Computed values

Task: estimate the r²SCAN-D4//rev-vdW-DF2 result for solid Co(C10H20N3S2)3 (C10H20N3S2 has SMILES CCN(CC)C(=S)N=C([S-])N(CC)CC) (molecular crystal, sp. gr. P21/c, Z(primitive) = 4) (remark: the same calculation in rev-vdW-DF2 missed its lab check on differences between like compounds).
Answer: static energy of sublimation ΔE_sub, phonons and molecular vibrations excluded 232.7 kJ/mol, sublimation enthalpy at 298 K from the static energy with a −2RT correction 227.7 kJ/mol and DFT-D4 dispersion term in the electronic sublimation energy 153.4 kJ/mol

Task: estimate the r²SCAN+rVV10 result for the reaction C2H2N3* + H* → triazole at a full inhibitor layer of 1,2,4-triazole (bound by triazole + OH* → C2H2N3* + H2O; 4.2 per nm²) on OH-terminated amorphous HfO2 (6.7 OH nm⁻²) (simulation cell cross-section 1.19 nm²) (remark: one patch of a glass that a learned potential made; other bonds change too).
Answer: d_TS(H–N) of the bond formed in the reaction 1.27 angstrom, O–H separation at the saddle point for the bond that breaks 1.31 angstrom, N-Hf interatomic distance at the TS geometry (min. of 3 bonds broken in the reaction) 2.46 angstrom, longest of the 3 scissile N–Hf bond lengths in the TS geometry 3.42 angstrom, lower bound on the saddle-point imaginary frequency 1221 1/cm and ZPE contribution to the barrier height -0.15 eV

Q: What does rev-vdW-DF2 give for interstitial O in the subsurface of Al/Sc-terminated Al3Sc(111) (most stable subsurface site at depths of 2.15 to 4.3 Å, 1.1 O per nm²) (remark: this method missed its lab check on pure metals)?
A: The oxygen absorption energy from H2O gas with release of H2 gas (positive = endothermic) is -0.86 eV and the relative energy vs. surface O is 1.41 eV.

Task: estimate the rev-vdW-DF2//r²SCAN+rVV10 result for the reaction I(g) → I(surface) on aluminum (111) surface, bare before adsorption, with 4.8 × 10¹⁴ I atoms/cm² adsorbed (0.83 nm^2 surface supercell) (remark: r2SCAN+rVV10 missed its lab check).
Answer: average reaction energy from zero to this coverage -2.51 eV

Task: estimate the r2SCAN result for substitutional P on Si sites at the (112)[1-10] symmetric tilt grain boundary of C11b-MoSi2 (A = 0.82 nm² per solute) (remark: not checked against measurements; the solute relaxes over 1 Å off that site).
Answer: E_seg at the most stable segregation site, relative to a substitutional site in bulk MoSi2 (negative if bound) -0.78 eV

Task: estimate the r2SCAN result for an O atom (bonded to 2 Ga and 1 Zn; 3.07 Å from the defect) at an O vacancy (charge +2; the missing O was bonded to 1 Ga and 3 Zn; nearest metals Zn at 2.2 Å, Ga at 2.5 Å, Zn at 2.6 Å, Zn at 2.7 Å and Zn at 3.4 Å) in amorphous oxide with a metal composition of In:Ga:Zn = 1:3:6 (remark: not checked against measurements; a learned potential made the glass; without the cell's charged background, about 0.2 eV higher per unit of positive charge; with the core hole its sign may differ).
Answer: ΔE_B(O 1s, initial state) with respect to the pristine-film O average 0.07 eV and initial-state O 1s core-level binding energy shift relative to the same atom in the defect-free structure 0.06 eV

Q: What does ωB97X-D3(BJ) give for gaseous FeF(CO)3⁺ (quintet, cation of: tricarbonylfluoroiron)?
A: The zero-point vibrational energy (ZPVE) is 0.646 eV, the lowest normal-mode frequency (harmonic) is 36 1/cm and the highest harmonic frequency ω_max is 2347 1/cm.

Task: estimate the LDA result for Pbca Hf0.5Zr0.5O2 doped with Mo on 12.5% of cation sites, charge-compensated by vacancies on 6.25% of cation sites (zero pressure, one Zr14Hf12Mo4O64 SQS) (remark: not checked against measurements).
Answer: pseudocubic short-axis length 4.938 angstrom, intermediate edge length of the pseudocubic cell 4.995 angstrom and longest pseudocubic axis 5.184 angstrom

Task: estimate the ωB97M-V//ωB97X-D3(BJ) result for gaseous SnMe3(dmp) (name: (3-dimethylaminopropyl)trimethyltin).
Answer: cation relaxation energy (E_rearranged − E_neutral geometry) -1.17 eV

Q: What does r2SCAN give for a-In-Ga-Zn-O (In:Ga:Zn = 2:1:2) containing an O_i defect (at a site where it rests at charge 0 as a peroxide ion, with O bonded to Zn at 2.10 Å, In at 2.20 Å, In at 2.21 Å, and O bonded to In at 2.28 Å, In at 2.41 Å, In at 2.51 Å, Fermi level at the conduction band minimum, against ½O2) (remark: a learned potential made the glass; not checked against measurements, and a related check on crystals missed; one site in one model)?
A: The E_form, charge state 0 is 0.68 eV and the E_form, charge state -2 is -0.81 eV.

Q: What does ωB97M-V without VV10//ωB97X-D3(BJ) give for gaseous Ti(GeH3)Cl3 (name: trichloro(germyl)titanium)?
A: The dipole moment is 0.24 D.

Task: estimate the PBEsol result for wurtzite Al0.75Sc0.25N:Hf with 6.25% cation-site substitution and 2.08% of cation sites vacant for charge compensation ((0001) film, in-plane biaxial strain -3%, a single quasi-random Al32Sc12Hf3N48 configuration) (remark: not checked against measurements).
Answer: v_L along c at constant D 8.27 km s⁻¹

Task: estimate the rev-vdW-DF2//r²SCAN+rVV10 result for acetic acid adsorbed on α-cristobalite SiO2(101) with 2.4 OSiMe3 and 2.4 OH per nm² (0.61 intact molecules per nm²) (remark: not checked against measurements; distant slab atoms move, so it may depend on the cell's size; one of several forms of this termination; at best metastable, as a reacted form is lower in r2SCAN+rVV10).
Answer: adsorption energy E_ads (negative = exothermic) -0.76 eV

Task: estimate the ωB97M-V/C-PCM//B3LYP-D4 with no outer waters result for the aqueous half-reaction [Ti(OH)4(H2O)2] + H⁺ + e⁻ ⇌ [Ti(OH)3(H2O)3] (remark: the same calculation in ωB97M-V/SMD missed its lab check).
Answer: E° vs SHE -0.43 V

Q: What does PBEsol give for random substitution of aluminum by zirconium in tetragonal Al3Zr (I4/mmm) (D023 phase, concentration of 4% on the Al sublattice, or 2.9 per 100 total lattice sites)?
A: The RMS atomic displacement from lattice sites is 0.06 angstrom and the largest principal strain against the perfect crystal at equal volume (in any cell, uncertain by up to 2 points) is 0.8 %.

Task: estimate the a collision-limit estimate on ωB97M-V//PBE0-D3(BJ) result for the gas-phase reaction TeClI → TeCl + I (remark: not checked against measurements; spin-orbit coupling is treated only roughly).
Answer: upper limit of log10 k∞ (k∞ in s⁻¹) at 200 °C -0.3, upper limit of log10 k∞ (k∞ in s⁻¹) at 300 °C 2.4 and upper limit of log10 k∞ (k∞ in s⁻¹) at 400 °C 4.3

Q: What does r2SCAN give for an O atom (bonded to 1 In and 3 Zn; 2.70 Å from the defect) at interstitial H (charge -1; as H on metal; nearest metals Zn at 1.7 Å, In at 1.9 Å, Zn at 2.6 Å, Zn at 3.4 Å and Ga at 3.4 Å) in InGaZnO4 with an amorphous structure (remark: such values missed their lab check; a learned potential made the glass; usually not the lowest form at this charge)?
A: The C_Q(¹⁷O) is 1.49 MHz and the quadrupole asymmetry parameter η is 0.69.

Task: estimate the r²SCAN+rVV10 result for the reaction C5H7N2* + H2 → IMe + H* at a full inhibitor layer of 1,3-dimethylimidazol-2-ylidene (bound by IMe → C5H7N2* + ½ H2; 2.6 per nm²) on Mo (110), bare (simulation cell cross-section 1.54 nm²) (remark: this method missed its lab check on layers' densities and losses; a lower path may exist; the saddle may be that of another motion).
Answer: activation barrier relative to the adsorbed state 0.71 eV, ΔE‡ relative to the separated reactants 0.61 eV and largest E_a from a path minimum 1.52 eV

Q: What does harmonic transition-state theory on RPBE//rev-vdW-DF2 give for Al(CH3CH(CH3)O)(CH3)2* → Al(CH3)2* + CH3CH(CH3)O* on the Al-terminated Al3Ti(110) surface (remark: only an estimate, as no saddle converged; a reactant or product has no intact minimum)?
A: The lg(k_rev/s⁻¹) at 300 °C, site-normalised, unit coverages is 8.8.

Q: What does PBE0-D3(BJ) give for gaseous cyclo[C(CH3)(SiH3)CHCHCHCH]?
A: The electric dipole moment is 0.53 D, the HOMO energy is -6.46 eV, the computed ε_LUMO − ε_HOMO is 5.69 eV, the E_ZPE is 357.9 kJ/mol and the standard molar entropy at 298 K is 355 J/(mol K).

Task: estimate the scalar-relativistic CCSD(T) result for an isolated system of one neutral fluorine atom and one neutral technetium atom (lowest-energy electronic solution found, vs. two non-interacting atoms) (remark: not checked against measurements; less sure, as one determinant describes the pair poorly).
Answer: interaction energy at a separation of 1.6 Å -2.575 eV

Q: What does PBE0-D3(BJ)/SMD//B3LYP-D4 with 12 explicit outer waters give for the dissociation step [Co(C6H5O2)(H2O)4]⁺ = [Co(C6H4O2)(H2O)4] + H⁺ (aqueous) (ligand, in any protonation state: catecholate) (remark: the same calculation in ωB97M-V/SMD missed its lab check; the method's mean absolute error on like measurements is 2.2 log units)?
A: The pKa (25 °C) is 3.7.

Q: What does HSE06 give for rock-salt NbC (remark: not checked against measurements)?
A: The ρ₀ × λ, isotropic constant electron mean free path is 7.18 ×10⁻¹⁶ Ω m².

Q: What does r²SCAN on r²SCAN+rVV10 geometries give for the reaction Si-F + H2O → Si-OH + HF of one molecule with one Si-F bond in amorphous fluorinated silicon oxide (SiOF) with 7 at.% fluorine (simulation cell Si36F8O68) (single site chosen for low product energy, bond length: 1.58 Å, attacked Si coordination: 1 F + 3 O, leaving F coordination: 1 Si) (remark: the same calculation in r2SCAN+rVV10 missed its lab check on reaction energies; the glass is a bond-switching model)?
A: The E_products − E_reactants (free molecule and empty glass as reactants, byproduct removed to the gas phase) is 0.29 eV.